First-principles data

According to DFT (PBE), SrZrAs2 (space group R-3m) has a calculated band gap of 0.0 eV.
At the HSE06@PBE level, InGa2P3 (space group R3) (under 1.5 GPa) shows a calculated band gap of 1.6 eV.
At the DFT (LDA) level, P3Sb (space group Pm) shows a calculated band gap of 0.0 eV.
According to hybrid DFT (HSE06), ordered Hf0.25Ti0.75O2 (space group C2/m) (under biaxial strain of +3.6% in the (001) plane, other dimensions fixed) has a calculated band gap of 3.2 eV.
At the DFT (PBE) level, CsYSn2O6 (space group I-42m) shows a calculated band gap of 0.5 eV.
In experiments on CdS (P63mc), the band gap is 2.5 eV (wurtzite, bulk). According to PBE+D3(BJ), greenockite (CdS) has a calculated band gap of 1.2 eV.
According to GW (G0W0@LDA), ordered MgBr1.5I0.5 (space group P3m1) has a calculated band gap of 4.7 eV.
At the DFT (LDA) level, ordered Cd0.5Zn0.5O (space group P3m1) (remark: doubtful: the gap is so narrow that the bands may be crossed or inverted) shows a calculated band gap of 0.0 eV.